DFT results

crystal	symmetry	case	theory	lowest zone-centre optic mode frequency (negative when imaginary) [cm^-1]
AgRu₇	P4/mmm	with the lattice vectors of AgCu₇	GGA-PBEsol	107.3
epsilon-TiO	-	ε_biax = +3% in the (0001) plane	r2SCAN meta-GGA	248.3